Simulation summary

Crystal & Space group & Theory & Remark & Formation energy from the elements [eV/atom] \\
\hline
Hf$_{3}$Rh$_{5}$ & Pbam, orthorhombic & r²SCAN+rVV10 & doubtful: it includes the strain energy of another functional's geometry & -0.96 \\
KMgCuSe2 & P2/c & r2SCAN & doubtful: it includes the strain energy of another functional's geometry & -1.07 \\
KNa$_{4}$Cl$_{5}$ & Immm, orthorhombic & mBEEF & - & -2.10 \\
Sc$_{2}$HfZrRh$_{12}$ & I4/mmm, tetragonal & PBEsol & - & -0.65 \\
Cu4SnPbS4Se2 & Cm & r2SCAN & - & -0.37 \\
C$_{3}$H$_{5}$AuFAs & P2$_{1}$/m, monoclinic & PBEsol+D3 & doubtful: it includes the strain energy of another functional's geometry & 0.05 \\
BaIrGeO$_{6}$ & P312, trigonal & LDA & doubtful: it includes the strain energy of another functional's geometry & -1.85 \\
Rb$_{4}$HgP$_{2}$ & R-3m, rhombohedral & vdW-DF-cx & - & -0.49 \\
RuWO5 & Amm2 & r2SCAN & - & -1.71 \\
Sr$_{8}$Ir$_{4}$CoPt$_{3}$ & R3m, rhombohedral & rVV10 & doubtful: it includes the strain energy of another functional's geometry & -0.38 \\
Mg$_{4}$Ag$_{3}$ & I4/mmm, tetragonal & TPSS & doubtful: it includes the strain energy of another functional's geometry & -0.19 \\
Zr$_{2}$AgGa$_{3}$ & R-3m, rhombohedral & PBEsol & - & -0.48 \\
Zr$_{4}$IrZn$_{3}$ & Pmmm, orthorhombic & PBEsol & - & -0.43 \\
LaZnGe & P63/mmc & WC & - & -0.73 \\
BaPdAs & P-6m2, hexagonal & SOGGA & - & -0.92 \\
MgZr$_{3}$C & Pm-3m, cubic & PET-MAD-S 1.6 (machine-learned potential) & - & -0.41 \\
InGa2Al3As6 & P3m1 & HSE06 & - & -0.52 \\
KNa$_{2}$PO$_{4}$ & I-42m, tetragonal & RPA@r²SCAN & - & -2.42 \\
CrFe$_{5}$Pt & R3m, rhombohedral & PBEsol & - & 0.14 \\
In4NP2As & Pmm2 & HSE06 & doubtful: it includes the strain energy of another functional's geometry & -0.15 \\
Mg$_{4}$CoPd$_{2}$Ag & R-3m, rhombohedral & PBEsol & not the ground state & -0.32 \\
CaAu$_{3}$Ni$_{2}$ & P6/mmm, hexagonal & RPA@PBEsol & doubtful: it includes the strain energy of another functional's geometry & -0.23 \\
Rh$_{3}$Zn$_{2}$As & P-3m1, trigonal & r2SCAN & - & -0.45 \\
FeBiO$_{4}$ & I4$_{1}$/a, tetragonal & HSE06 & doubtful & -1.00 \\